Calculated properties

1. Cu2Ag3 [Immm]: EAM (force field) lowest optical phonon at the zone centre (negative if imaginary) 61.20 cm⁻¹
2. TaHf2W3 [P4/mmm], on the lattice of TaNb2W3: PET-OMat-S (machine-learned potential) lowest optical phonon at the zone centre (negative if imaginary) 63.24 cm⁻¹
3. Ba2La4SO7 [#160], +1.5% (0001) biaxial strain: PET-OMAD-S+D3(BJ) (machine-learned potential) lowest optical phonon at the zone centre (negative if imaginary) -48.90 cm⁻¹
4. lithium iodide [#164]: vdW-DF2 lowest optical phonon at the zone centre (negative if imaginary) 46.02 cm⁻¹
5. K5H4F [#166], +3.6% [0001]/[11-20] shear strain: r2SCAN lowest optical phonon at the zone centre (negative if imaginary) 49.10 cm⁻¹
6. Be2SnGeBi2As2 [#5]: PET-OMAD-S (machine-learned potential) lowest optical phonon at the zone centre (negative if imaginary) 54.59 cm⁻¹
7. Ba2LaRuO6 [#148], -0.75% (0001) biaxial strain: HSE06 (remark: not the ground state) lowest optical phonon at the zone centre (negative if imaginary) -26.27 cm⁻¹
8. aluminium antimonide, -1% uniaxial strain parallel to [110]: HSE06 lowest optical phonon at the zone centre (negative if imaginary) 320.7 cm⁻¹
9. Hf2RuCu [Fm-3m], +1.6% uniaxial strain along [110]: HSE06 lowest optical phonon at the zone centre (negative if imaginary) 110.2 cm⁻¹
10. cubic perovskite BaMoO3 [#221], -2% uniaxial strain parallel to [111]: PET-OMAD-S (machine-learned potential) lowest optical phonon at the zone centre (negative if imaginary) 132.9 cm⁻¹
11. chalcopyrite CdGeP2 [I-42d], +1% biaxial strain in the (001) plane: PBEsol lowest optical phonon at the zone centre (negative if imaginary) 60.62 cm⁻¹
12. cadmium(II) sulfide [#136], -1.2% uniaxial strain parallel to [110]: PBEsol lowest optical phonon at the zone centre (negative if imaginary) 16.40 cm⁻¹